Task: estimate the r2SCAN with hybrid band edges result for amorphous Ta0.9Al0.1O2.4 on Ge (remark: a learned potential made the glass; this method failed its lab check).
Answer: band offset CBM(Ta0.9Al0.1O2.4) − CBM(Ge) 1.615 eV and band offset VBM(Ge) − VBM(Ta0.9Al0.1O2.4) 3.513 eV

Task: estimate the r2SCAN with HSE06 band edges result for ZrNi/ZnO(000-1) (remark: this method failed its lab check).
Answer: Schottky barrier Φn -0.22 eV and Schottky barrier Φp 2.72 eV

Task: estimate the r2SCAN+rVV10 with HSE06 band edges result for Hf(0001) on BaF2(111) (fluorite type).
Answer: Schottky barrier Φn 1.84 eV

Q: What does r2SCAN with HSE06 band edges give for Ti2Pd on Ge(001) (remark: this method failed its lab check)?
A: The Schottky barrier Φn is 0.45 eV and the Schottky barrier Φp is 0.20 eV.

Q: What does r2SCAN+rVV10 with HSE06 band edges give for Fd-3m TiW(110) [bcc (110)] on P-4m2 AlGaAs2(112) [zincblende (110)] (remark: this method failed a lab check: a barrier's change between two metals on one substrate)?
A: The Schottky barrier Φn is 0.75 eV and the Schottky barrier Φp is 1.00 eV.

Q: What does r2SCAN+rVV10 with HSE06 band edges give for Ge(111) with a TaNi2(110) overlayer (remark: this method failed a lab check: a barrier's change between two metals on one substrate)?
A: The Schottky barrier Φn is 0.63 eV and the Schottky barrier Φp is 0.05 eV.

Q: What does r2SCAN+rVV10 with HSE06 band edges give for C2/m TaSb2(001) on R-3m B(10-11) (remark: this method failed a lab check: a barrier's change between two metals on one substrate)?
A: The Schottky barrier Φn is 1.43 eV and the Schottky barrier Φp is 0.63 eV.

Task: estimate the r2SCAN+rVV10 with HSE06 band edges result for Rh(111) on In2O3(110) (bixbyite structure).
Answer: Schottky barrier Φn 0.06 eV

Q: What does r2SCAN with HSE06 band edges give for Sm/CdS(0001) (remark: this method failed a lab check: a barrier's change between two contacts on one III–V crystal; this method failed a lab check: a barrier's change between two nitrides or other such compounds on Si or Ge; 4f levels left out)?
A: The Schottky barrier Φn is -0.17 eV and the Schottky barrier Φp is 2.33 eV.

Q: What does r2SCAN with HSE06 band edges give for Ti4P3 on Si(001) (remark: this method failed its lab check)?
A: The Schottky barrier Φn is 0.35 eV and the Schottky barrier Φp is 0.77 eV.

Task: estimate the r2SCAN+rVV10 with HSE06 band edges result for monoclinic HfO2(111) with a TbAs(100) overlayer (remark: this method failed a lab check: a barrier's change between two metals on one substrate; 4f levels left out).
Answer: Schottky barrier Φn 1.53 eV and Schottky barrier Φp 4.13 eV

Q: What does r2SCAN+rVV10 with HSE06 band edges give for InGaO3(10-10) with a NbC(100) overlayer (remark: this method failed a lab check: a barrier's change between two metals on one substrate)?
A: The Schottky barrier Φn is 0.21 eV and the Schottky barrier Φp is 3.09 eV.

Q: What does r2SCAN with HSE06 band edges give for Pd2Ga/Si(111) (remark: this method failed its lab check)?
A: The Schottky barrier Φn is 0.61 eV and the Schottky barrier Φp is 0.51 eV.

Q: What does r2SCAN+rVV10 with HSE06 band edges give for the NbN(100)/MoSSe monolayer (S side down) junction (remark: this method failed a lab check: a barrier's change between two contacts, against spectra)?
A: The Schottky barrier Φn is 0.349 eV and the Schottky barrier Φp is 1.598 eV.

Task: estimate the r2SCAN+rVV10 with HSE06 band edges result for RbLuS2(0001) with a PtSn(10-11) overlayer (remark: this method failed a lab check: a barrier's change between two metals on one substrate).
Answer: Schottky barrier Φn 3.01 eV and Schottky barrier Φp 0.23 eV

Task: estimate the r2SCAN with hybrid band edges result for amorphous Al0.5Si0.5O1.27N0.32 on monolayer MoSe2 (remark: a learned potential made the glass; this method failed its lab check).
Answer: band offset CBM(Al0.5Si0.5O1.27N0.32) − CBM(MoSe2) 1.979 eV and band offset VBM(MoSe2) − VBM(Al0.5Si0.5O1.27N0.32) 3.114 eV